First-principles data

| crystal | system | functional | remark | result |
|---|---|---|---|---|
| amorphous 80SiO2-12SrO-8CaO (mol%) | - | r2SCAN+rVV10 | a learned potential made the glass | harmonic specific heat at 100 K 0.261 J/g·K; harmonic specific heat at 150 K 0.396 J/g·K; harmonic specific heat at 200 K 0.506 J/g·K; harmonic specific heat at 250 K 0.596 J/g·K; harmonic specific heat at 300 K 0.672 J/g·K; harmonic specific heat at 400 K 0.785 J/g·K |
| amorphous 92TiO2-8PbO (mol%) | - | r2SCAN+rVV10 | a learned potential made the glass; this method failed its lab check; its conductivities tend to be low | AF thermal conductivity at 100 K 0.474 W m-1 K-1; AF thermal conductivity at 150 K 0.708 W m-1 K-1; AF thermal conductivity at 200 K 0.879 W m-1 K-1; AF thermal conductivity at 250 K 1.00 W m-1 K-1; AF thermal conductivity at 400 K 1.20 W m-1 K-1; AF thermal conductivity at 500 K 1.26 W m-1 K-1 |
| amorphous Al2O3 | Ni on Al's site | HSE06 | this method missed its lab check; a learned potential made the glass | trap level σ over sites (vertical transition +1 → 0, energies from E_v) 0.42 eV; trap level σ over sites (vertical transition 0 → -1, energies from E_v) 0.44 eV; trap level σ over sites (vertical transition -1 → 0, energies from E_v) 0.28 eV; trap level σ over sites (vertical transition -2 → -1, energies from E_v) 0.70 eV |
| amorphous Sb27Ge5Te56S12 | - | r2SCAN+rVV10 | a learned potential made the glass | dens. 5.481 g/cm3; elastic modulus (E) 20.070 GPa; mean coordination number ⟨r⟩ 2.500; avg. bond length 2.771 Å; per-atom formation energy -0.017 eV per atom |
| amorphous Sn52Zn48 oxide | - | r2SCAN+rVV10 | a learned potential made the glass | minimum thermal conductivity κ_min at 300 K from the Cahill model 0.96 W m-1 K-1; high-temperature minimum thermal conductivity (Cahill model) 1.1 W m-1 K-1; longitudinal wave velocity 5.24 km/s; v_T 2.65 km/s |
| amorphous Hf58Si24La18 oxide | - | r2SCAN+rVV10 | a learned potential made the glass | harmonic specific heat at 500 K 0.382 J/g·K; harmonic specific heat at 600 K 0.397 J/g·K |
| amorphous As43Se57 | - | r2SCAN+rVV10 | a learned potential made the glass | mass density ρ_m 4.44 g/cm3 |
| amorphous Zr58La30Si12 oxide | - | r2SCAN+rVV10 | a learned potential made the glass | mass density ρ_m 5.43 g/cm3 |